crystal & symmetry & method & largest local d moment surviving at long times in the paramagnet [μ_B] & largest unscreened (instantaneous) d-shell local moment [μ_B] & quasiparticle mass renormalisation \\
\hline
intermetallic MgNb$_{2}$Ir$_{3}$ & P4/mmm & PBEsol+DMFT & 0.117 & 1.710 & 1.076 \\